Within r2SCAN+rVV10, the reaction MoO2Cl2 → MoO2Cl* + Cl* at a full inhibitor layer of trichloro(propyl)silane (bound by Si(nPr)Cl3 → SiC3H7* + 3 Cl*; 2.0 per nm²) on clean (110) facet of Mo (1.54 nm² periodic slab model) (remark: the inhibitors move aside, over an unknown barrier) is found to have a transition-state Mo-Cl distance of the reacting pairs, shorter of the two of 2.93 Å, a longer of the two reacting Mo-Cl distances at the TS of 3.51 Å and a distance between the two reacting molybdenum atoms at the transition state of 3.84 Å. The reaction MoO2Cl2 → MoO2Cl* + Cl* at a full inhibitor layer of acetic acid (bound by AcOH → C2H3O2* + ½ H2; 7.4 per nm²), less one molecule per cell, on clean (110) facet of W (1.48 nm² periodic slab model) was studied in r2SCAN+rVV10 (remark: an unconfirmed saddle; the inhibitors move aside, over an unknown barrier), where its d(Mo–Cl) of the reacting pair at the TS equals 2.97 Å and its d(Cl–W) of the reacting pair at the TS equals 2.40 Å.